First-principles data

Crystal  Space group  Case  Method  Remark  Result
GaAl<sub>2</sub>BAs<sub>4</sub>  Amm2, No. 38  -  DFT-LDA  -  volume per atom 19.9 A^3/atom
LiIn<sub>3</sub>P<sub>2</sub>Se<sub>2</sub>  P-4m2, No. 115  -  DFT-LDA  -  calculated lowest direct bandgap 0.847 eV
MgLi2SiTe4  I-42m  +2% uniaxial strain along [100]  r²SCAN  without LO-TO splitting  top zone-centre optical mode 379 1/cm
Ta<sub>3</sub>MoAu<sub>2</sub>  Amm2, No. 38  -  PET-OMat-S (machine-learned potential)  -  Debye temperature from elastic wave velocities 244.8 K